Task: estimate the AM05 result for TiZnBi (space group I4/mmm).
Answer: formation energy from the elements -0.2 eV per atom

Q: What does MACE-MPA-0 (machine-learned potential) give for intermetallic HfZrMoNi (space group P4mm)?
A: The V/N is 18 Å3/atom.

Task: estimate the r2SCAN+rVV10 result for intermetallic OsNi5 (space group Cmmm).
Answer: calculated band gap Eg 0.0 eV

Task: estimate the HSE06 result for Sc2InBN4 (space group R3m).
Answer: calculated Eg (direct) 2.290 eV

Q: What does EAM (force field) give for TiCuPtAl (space group F-43m)?
A: The V/N is 15 Å3/atom.

Task: estimate the HSE06 result for Pb5SSe3Te (space group R3m).
Answer: V/N 30 Å3/atom

Q: What does HSE06 give for ThSi2-type YSi2 (+3% biaxial strain parallel to (110))?
A: The density of states N(E) averaged over approximately EF ± 0.2 eV is 0.253 states/eV per atom, the strain energy is 19.47 meV/atom and the mean in-plane stress (negative in compression) is 5.188 GPa.

Task: estimate the HSE12 result for intermetallic TiIrRhCd (space group F-43m) (remark: without LO-TO splitting).
Answer: highest optical phonon frequency at Γ 215 cm⁻¹

Task: estimate the r2SCAN+D4 result for CuAlSe2 (space group P42/m).
Answer: average high-frequency dielectric constant 5.071, long-wavelength index of refraction (isotropic average) 2.252 and birefringence Δn (ne − no) 0.151
When CuAlSe2 (chalcopyrite, I-42d) is measured, the electronic permittivity is 6.3 (from refractive index squared) and the refractive index is 2.6.

Q: What does LDA (VWN) give for Ga2AlNP2 (space group Imm2)?
A: The calculated Eg (direct) is 0.336 eV.

Q: What does MS1 give for the lutetium scandium sulfide LuSc2S3 (space group P-3m1)?
A: The density of states N(E) averaged over approximately EF ± 0.2 eV is 0.477 states/eV per atom.

Q: What does PBEsol give for the nickel palladium zinc arsenide NiPdZn2As2 (space group P-4m2) (uniaxial [100] strain of -1.5%)?
A: The density of states N(E) averaged over approximately EF ± 0.2 eV is 0.344 states/eV per atom, the strain energy is 0.335 meV/atom and the uniaxial stress (tension positive) is -0.785 GPa.

Q: What does r2SCAN+D3(BJ) give for scheelite-type ScVO4 (space group I41/a) (+1.5% biaxial strain in the (001) plane, other dimensions held)?
A: The lowest ω_opt(Γ) (< 0 if imaginary) is 182.0 cm⁻¹, the average high-frequency dielectric constant is 5.515, the long-wavelength index of refraction (isotropic average) is 2.349 and the birefringence Δn (ne − no) is -0.163.

Q: What does GAM give for La2Y2O4TeSe (space group Amm2) (+2% biaxial strain in the (001) plane, other dimensions held)?
A: The average high-frequency dielectric constant is 7.028 and the long-wavelength index of refraction (isotropic average) is 2.651.

Task: estimate the LDA result for the calcium scandium gallium telluride Ca2Sc3GaTe8 (space group Pm).
Answer: harmonic average of the effective mass of holes over crystal directions 0.492 m0

Q: What does LDA give for the tantalum phosphide TaP (space group I41md)?
A: The V/N is 15 Å3/atom.

Q: What does PBEsol give for sodalite-type ZnO?
A: The calculated band gap Eg is 1.0 eV.
Experiment gives ZnO (hexagonal) a band gap of 3.2 eV (300 K, direct).

Q: What does LDA give for TiPtS3Te (space group P3m1)?
A: The density of states N(E) averaged over approximately EF ± 0.2 eV is 0.492 states/eV per atom.

Q: What does HSE06 give for intermetallic HfTiZnIn (space group P4mm) (-1.2% biaxial strain parallel to (001)) (remark: without LO-TO splitting)?
A: The highest optical phonon frequency at Γ is 217 cm⁻¹.

Q: What does HSE06 give for CrB (space group Cmcm) (+1.5% shear strain between [001] and [010]) (remark: without LO-TO splitting)?
A: The highest optical phonon frequency at Γ is 846 cm⁻¹.

Q: What does PET-OMat-S+D3(BJ) (machine-learned potential) give for Cs2SeCl4Br2 (space group I4/mmm)?
A: The formation energy from the elements is -1.4 eV per atom.

Q: What does MACE-MPA-0 (machine-learned potential) give for the gold gallium sulfide AuGaS2 (space group R-3m)?
A: The modulus of rigidity (Hill average) is 24.82 GPa, the E_VRH is 67.19 GPa, the single-crystal elastic constant C11 is 94.07 GPa, the single-crystal elastic constant C12 is 43.30 GPa, the single-crystal elastic constant C13 is 52.69 GPa and the single-crystal elastic constant C33 is 279.2 GPa.

Task: estimate the PBEsol result for MgTlAsCl6 (space group P312).
Answer: total (electronic + ionic) dielectric constant 16

Task: estimate the DD-r2SCANH result for CsNbOBrCl3 (space group P1) (lattice parameters set to CsVOBrCl3 values).
Answer: calculated band gap Eg 4.8 eV

Q: What does HSE03 give for Pt5Ge (space group C2/m)?
A: The calculated band gap Eg is 0.0 eV.

Q: What does PBEsol+SOC give for Rh2NiCu4 (space group I4/mmm)?
A: The magnetic moment per atom is 0.1 μB/atom.

Q: What does r²SCAN give for K2HOCl (space group P21/m)?
A: The average distance from K to its 4 nearest neighbors is 2.767 Å.

Task: estimate the HSE06 result for the barium gold phosphide Ba2AuP (space group R3m).
Answer: calculated band gap Eg 1.3 eV

Q: What does SevenNet-0 (machine-learned potential) give for intermetallic Gd3Ag2Al (space group P4/mmm)?
A: The maximum zone-centre vibrational frequency of the computational cell is 207.2 cm⁻¹.

Q: What does MACE-MPA-0 (machine-learned potential) give for ordered Mg0.5Hg0.25Zn0.25S (space group P3m1)?
A: The V/N is 23 Å3/atom.

Task: estimate the PBEsol result for Al4NPAs2 (space group Amm2).
Answer: Debye temperature from elastic wave velocities 439.8 K

Q: What does PBEsol give for the zirconium vanadium nitride ZrV2N (space group P4/nmm)?
A: The formation energy from the elements is -1.0 eV per atom.